Calculated properties

Calculations on ordered In0.75Ga0.25Sb [I-42m] with r²SCAN+rVV10 yield an elongation of the equilibrium shape of 1, a flatness of the equilibrium shape of 1.014, a share of the equilibrium shape on its main form of face of 56 %, a mean surface energy of the equilibrium shape of 0.59 J/m², a formation energy of a 5 nm particle of -0.040 eV per atom and a sphericity of the equilibrium shape of 0.93.

Calculations on the Y-Pt-Cu compound YPtCu [Imm2] with r²SCAN+rVV10 yield a density of 10.40 g/cm³, an energy above competing phases of 77 meV/atom, a cohesive energy of 5.65 eV/atom and a states at Fermi level of 0.45 per eV per atom.